Compound, Space group, System, Method, Slab thickness between the outermost nuclei [Å], Shortest nearest-neighbor distance [Å]
Cl1 H2 Ho1 O2 (010), P21/m, 3.6 Å slab, DFT-PBEsol, 4.180, 0.969
Ca1 F4 H2 (010), Fddd, 10.1 Å slab, DFT-HSE06, 9.019, 1.027